Calculated properties

With rigid-ion Morse (force field), we obtain for monoclinic ordered Ge0.75Si0.25O2 (#10) a B_0 of 288 GPa.

With LDA (VWN), we obtain for a Sb substitutional on Se (SbSe) (site 3 of 3) in trigonal ordered PtS0.5Se1.5 (#156) (dopant: Sb, 16.7%) a N(E) within ~0.4 eV of E_F of 0.284 states/eV per atom.

With PBEsol, we obtain for the (110) face of Heusler LiPd2Ge (#225) (4.2 Å thin film) a surface energy of 0.97 J/m².

With LDA, we obtain for the (100) face of tetragonal ThPt2Si2 (#129) (4.3 Å thin film) a workfunction of 4.53 eV.

Calculations on neutral interstitial Li (Li_i) in trigonal Ga2AlAs3 (#156) (36-atom cell, μ_i = μ_i(pure element)) with PBE (remark: doubtful) yield a formation enthalpy of 0.17 eV.

Calculations on the (11-20) face of rhombohedral SnCSi6 (#160) (7.5 Å thin film) with PBE yield a N(E) within ~0.2 eV of E_F of 0.202 states/eV per atom.

With PBE, we obtain for the (110) face of Heusler LiAg2In (7.1 Å thin film) (remark: doubtful: the cell's symmetry or starting geometry may have kept it from a lower structure) a mean nearest-neighbour distance of 2.808 angstrom, a z_max − z_min of the slab's atomic positions of 5.000 angstrom and a shortest interatomic distance d_min of 2.759 angstrom.

With r2SCAN, we obtain for the (110) face of orthorhombic Pt2Pd4GeSi2 (#38) (5.2 Å thin film) a calculated band gap of 0.00 eV.